Simulation summary

DFT-HSE06 gives sodium thioarsenate [I-43m] a theoretical direct gap Eg^dir of 2.64 eV.
DFT-HSE06 predicts that CsAsTeO6 [Imma] has a theoretical direct gap Eg^dir of 2.26 eV.
DFT-HSE06 predicts that RbGeH [P2_1/m] has a theoretical direct gap Eg^dir of 1.05 eV.
DFT-r2SCAN gives TiSiO4 [F-43m] a theoretical direct gap Eg^dir of 4.75 eV.
DFT-HSE06 predicts that Sn2ZrSe4 [Pbam] has a theoretical direct gap Eg^dir of 1.06 eV and a theoretical band gap with SOC of 0.99 eV.
DFT-HSE06 predicts that Tl3PaF8 [Pm-3m] has a theoretical direct gap Eg^dir of 4.42 eV.
DFT-HSE06 predicts that SnGa2Te [I-42d] has a theoretical direct gap Eg^dir of 0.70 eV and a theoretical band gap with SOC of 0.50 eV.
DFT-HSE06 predicts that Al2SiSe [I-42d] has a theoretical direct gap Eg^dir of 1.95 eV.
DFT-HSE06 predicts that rocksalt calcium polonide has a theoretical direct gap Eg^dir of 2.41 eV.
DFT-HSE06 gives Mg2Ge2As3P [C2] a theoretical direct gap Eg^dir of 1.77 eV and a theoretical band gap with SOC of 1.73 eV.
DFT-HSE06 predicts that Hf2Ba3O7 [I4/mmm] has a theoretical direct gap Eg^dir of 5.28 eV, a density of 7.72 g/cm3 and a formation energy with respect to competing phases of -1 meV/atom.
HSE06+D3 gives P4O7Se [P2_1/c] a theoretical direct gap Eg^dir of 4.93 eV, a density of 2.74 g/cm3 and a formation energy with respect to competing phases of 97 meV/atom.
r²SCANh gives alpha-germanium telluride [R3m] a theoretical direct gap Eg^dir of 1.20 eV, a density of 5.91 g/cm3 and a formation energy with respect to competing phases of 45 meV/atom. When it is measured, the density is 6.2 g/cm³.
r²SCANh gives Ni4MgO8 [R-3m] a theoretical direct gap Eg^dir of 1.45 eV, a density of 4.82 g/cm3 and a formation energy with respect to competing phases of 59 meV/atom.
r²SCAN+U gives CrLi2F6 [P2_1/c] a theoretical direct gap Eg^dir of 1.14 eV.
DFT-HSE06 gives ScTl2NaF6 [Fm-3m] a theoretical direct gap Eg^dir of 5.72 eV.
DFT-r2SCAN gives ZnAl2Se2S2 [C2] a theoretical direct gap Eg^dir of 3.11 eV.
r²SCAN+U gives SrFe2P4O14 [P-1] a theoretical direct gap Eg^dir of 2.93 eV.
r²SCAN+D4 predicts that C2Te2F6 [P2_1/c] has a theoretical direct gap Eg^dir of 2.80 eV.
DFT-HSE06 predicts that NaAlO2 [Pna21] has a theoretical direct gap Eg^dir of 5.74 eV.
DFT-HSE06 predicts that brownmillerite-type dicalcium aluminate has a theoretical direct gap Eg^dir of 5.31 eV.
DFT-HSE06 predicts that lithium borohydride monoammoniate [P2_12_12_1] has a theoretical direct gap Eg^dir of 7.35 eV.
DFT-HSE06 predicts that chalcopyrite zinc germanium phosphide [I-42d] has a theoretical direct gap Eg^dir of 2.04 eV. When it is measured, the smallest direct gap is 2.34 eV (chalcopyrite, 298 K, at Gamma).
DFT-HSE06 predicts that SnTi2O6 [P-31m] has a theoretical direct gap Eg^dir of 3.96 eV.